Q: What does rVV10 give for Pt₃ZrS₅Te₃ [P3m1, trigonal]?
A: The density of states within about 0.4 eV of the Fermi level is 0.328 states/eV per atom, the shear modulus (Hill average) is 27.18 GPa, the Young's modulus (Hill average) is 68.06 GPa, the elastic constant C11 is 133.4 GPa, the elastic constant C12 is 40.17 GPa and the elastic constant C13 is 26.54 GPa.

Task: estimate the r²SCAN result for Nb₂MoPd [P4/mmm, tetragonal].
Answer: volume 16.7 Å³/atom

Task: estimate the GGA-PBEsol result for SrSiTeO₆ [P6̄c2, hexagonal] (same cell size and shape as BaSiTeO₆).
Answer: lowest optical phonon at the zone centre (negative if imaginary) 46.89 cm⁻¹, mean electronic relative permittivity 3.358, long-wavelength refractive index (mean over directions) 1.833 and birefringence (extraordinary less ordinary index) -0.164

Task: estimate the HSE result for RbNa₂AgSO [Pmn2₁, orthorhombic].
Answer: hole mass (harmonic mean over directions) 2.050 m_e, shear modulus (Hill average) 10.45 GPa, Young's modulus (Hill average) 27.49 GPa, highest zone-centre vibration of the computed cell 579.1 cm⁻¹, Poisson's ratio (Hill average) 0.315 and longitudinal speed of sound in a polycrystal 3.453 km/s